HSE06 run on MnNi5 in Imm2, No. 44, in the unit cell of MnPd5 finished: N(E) within ~0.4 eV of EF = 0.302 states/eV per atom, spin polarisation in the vicinity of the Fermi level = -7.05 %, highest spin moment of any atom = 4.639 μB